Computed values

Calculations on K<sub>2</sub>ThSnSe<sub>4</sub> (P2/m) with r2SCAN meta-GGA yield a hole effective mass (harmonic mean over directions) of 0.578 mₑ.